[r2SCAN] Y6Ga2Al intermetallic (space group P-62m, hexagonal), (10-10) facet, d_slab = 20.2 Å: work function φ = 2.80 eV
[rev-vdW-DF2] TaRh2 intermetallic (space group Cmmm, orthorhombic), (010) facet, d_slab = 11.9 Å: work function φ = 4.99 eV
[BEEF-vdW] Ti3TaNb intermetallic, (110) film, roughly 10 angstroms thick, using the ordered phase's crystallographic axes, outermost niobium atoms replaced by vanadium: work function φ = 3.78 eV
[PBEsol] NbSiC2 (space group Pmn21, orthorhombic), (100) facet, d_slab = 7.9 Å: work function φ = 4.27 eV
[r2SCAN] Zr8C3N2 (space group C2/m, monoclinic), (110) facet, d_slab = 11.1 Å: work function φ = 3.15 eV
[HISS] Sc3ZnN (scandium zinc nitride) (space group R-3c, rhombohedral), (10-10) facet, d_slab = 3.5 Å: work function φ = 2.96 eV
[r2SCAN] VPd (space group P4/nmm), (100) surface, 4.6 Å film: work function φ = 4.17 eV
[HSE06] HfCoSi (hafnium cobalt silicide) (space group I4/mmm, tetragonal), (100) facet, d_slab = 5.5 Å: work function φ = 4.21 eV
[PBEsol] Sr4Mg3Zn2 intermetallic (space group C2/m, monoclinic), (110) facet, d_slab = 17.0 Å: work function φ = 2.67 eV
[vdW-DF2] Ni6Zn2Ge (nickel zinc germanide) (space group P-62m, hexagonal), (10-10) facet, d_slab = 5.9 Å: work function φ = 5.11 eV
[r2SCAN+D3(BJ)+SOC] Ti3Pd3Ge2Si (space group P-62m, hexagonal), (10-10) facet, d_slab = 17.0 Å: work function φ = 3.70 eV
[vdW-DF2] Ta5Ru (space group Cmmm), (010) surface, 20.5 Å film: work function φ = 4.95 eV
[LDA] Ba2AuCu (space group R3m), (11-20) surface, 4.5 Å film: work function φ = 2.24 eV
[r2SCAN] Au5In2 intermetallic (space group C2/c, monoclinic), (110) facet, d_slab = 9.6 Å (remark: doubtful: the cells may differ in a second way, such as a distortion that only some of them made, so their differences needn't come from the stated change): work function φ = 4.64 eV
[r2SCAN+rVV10] BaLaSi2 (barium lanthanum silicide) (space group Cmcm, orthorhombic), (100) facet, d_slab = 9.1 Å: work function φ = 2.99 eV
[MS0] Ti3Ge2 (titanium germanide) (space group P4/mbm, tetragonal), (100) facet, d_slab = 13.5 Å: work function φ = 3.87 eV